## O6RuSr2Ti [Fm-3m, No. 225]
DFT-HSE06 results
largest spin moment on one atom: 1.512 μB

## Al8Au4CaSi [P4mm, No. 99]
DFT-r2SCAN results
density of states within about 0.4 eV of the Fermi level: 0.258 states/eV per atom

## HfPt6Cu [P4/mmm], Ni substituting for Cu, 1 in 4
r2SCAN+rVV10 results
substitution energy: 0.2 eV

## Ca2NiPt3Si4 [P-4m2, No. 115], neutral Si monovacancy (V_Si) (site 3 of 3), 30-atom cell, from the pure elements
DFT-PBEsol results
formation energy: 2.6 eV

## Ga4Al4TeSe3S4 [P3m1]
rev-vdW-DF2 results
mean electron effective mass: 0.50 electron masses

## O8TiZr3 [Fmm2, No. 42], Bi incorporated on the Zr sublattice (Bi_Zr) (4-fold site), 1 in 6
DFT-PBEsol results
remark: doubtful: it relaxed to a cell whose proportions differ from the given one's by over 8%
calculated widest gap near the Fermi level: 2.260 eV
calculated gap between filled and empty levels: 0.000 eV

## Au5Cu4Ga2(100) surface [C2/m, No. 12], 8.6 Å film
DFT (LDA) results
density of states within about 0.2 eV of the Fermi level: 0.304 states/eV per atom

## BaCuSn [P4/nmm], (100) surface, 9.4 Å film
DFT-PBEsol results
work function: 2.9 eV

## CrIr5Mo2 [Amm2, No. 38]
r2SCAN+rVV10 results
density of states within about 0.4 eV of the Fermi level: 0.652 states/eV per atom

## BiLaO2Te(100) surface [I4mm, No. 107], 8.1 Å film
HSE03 results
calculated band gap: 1.9 eV

## AuRbS2Se(100) surface [C2/c, No. 15], 12.1 Å film
MS0 results
remark: doubtful: it includes the strain energy of another functional's geometry
surface energy: 0.1 J/m²

## Al4As4K3O2Rb [P1, No. 1]
DFT-HSE06 results
energy of mixing from Rb2Al2As2O and K2Al2As2O in the C2/m structure: 1.945 meV/atom

## corundum-type In2O3 [R-3c], Ca substituting for In, 1 in 16
DD-r2SCANH results
calculated gap between filled and empty levels: 0.000 eV
net spin moment of the cell: 1 μB
largest spin moment on one atom: 0.121 μB

## Ga2S4Sb(100) surface [I4/m, No. 87], 14.4 Å film
SCAN results
calculated band gap: 0.0 eV

## AgCu9(110) surface [P4/mmm, No. 123], 7.3 Å film
DFT-HSE06 results
calculated band gap: 0.0 eV

## Ni6ZnGa8 [R-3]
DFT-r2SCAN results
lattice constant a: 6.961 Å
lattice constant c: 14.53 Å

## CaZn2P2 [P-3m1], (10-11) surface, 9.2 Å film
HSE06@PBE results
calculated smallest direct gap: 1.820 eV

## Pt4Cu3Sn [I4/mmm], (100) surface, 6.0 Å film
DFT-HSE06 results
density of states within about 0.2 eV of the Fermi level: 0.388 states/eV per atom

## Ga4Al6P2Sb3As5 [C2]
TASK results
hole mass (harmonic mean over directions): 0.252 m_e

## GeLa2Pd2Si3 [Amm2, No. 38]
rev-vdW-DF2 results
remark: doubtful: it includes the strain energy of another functional's geometry
formation energy: -0.8 eV per atom

## AgTaZr(100) surface [P4/nmm, No. 129], 8.5 Å film
DFT-r2SCAN results
work function: 3.7 eV

## GeNi5(010) surface [Cmmm, No. 65], 20.7 Å film
DFT-r2SCAN results
remark: doubtful: it includes the strain energy of another functional's geometry
surface energy: 2.6 J/m²

## Nb4O12V [P1, No. 1], neutral O monovacancy (v_O) (site 12 of 12), 34-atom cell
DFT-PBEsol results
net spin moment of the cell: 3.999 μB
largest spin moment on one atom: 1.201 μB

## CrAg8 [I4/mmm]
DFT-PBEsol results
net magnetic moment: 0.5 μB per atom

## Au2Nb [P6/mmm, No. 191], Pb incorporated on the Nb sublattice (Pb_Nb), 1 in 9
HISS results
density of states within about 0.4 eV of the Fermi level: 0.357 states/eV per atom

## ClCsF2 [Pnnm, No. 58]
DFT-HSE06 results
calculated widest gap near the Fermi level: 5.739 eV
calculated gap between filled and empty levels: 5.739 eV

## MoTe2 [P-6m2, No. 187], two-dimensional (2D) nanosheet, 1 layer
DFT (LDA) results
mean electron effective mass: 0.53 electron masses

## Ag6CaIn6 [C2/m, No. 12], neutral In monovacancy (V_In) (site 2 of 3), 26-atom cell
DFT (LDA) results
density of states within about 0.4 eV of the Fermi level: 0.370 states/eV per atom

## Cl2CrF [Immm, No. 71], Se incorporated on the Cl sublattice (Se_Cl), 1 in 16
DFT-HSE06 results
calculated widest gap near the Fermi level: 2.394 eV
calculated gap between filled and empty levels: 2.394 eV
net spin moment of the cell: 1 μB
largest spin moment on one atom: 2.595 μB

## N3Ti2Zr2(110) surface [C2/m, No. 12], 9.0 Å film
HSE12 results
density of states within about 0.2 eV of the Fermi level: 0.293 states/eV per atom

## Cd5Mg3Si4 [P-43m, No. 215]
DFT-PBEsol results
reflectance at 589 nm: 59.50 %
extinction coefficient at 589 nm: 3.585
extinction coefficient at 193 nm: 1.963

## La2Se12Ti13 [P1, No. 1], close pair
DFT-HSE06 results
remark: doubtful: it includes the strain energy of another functional's geometry
interaction energy of the pair (negative for attraction): 0.938 eV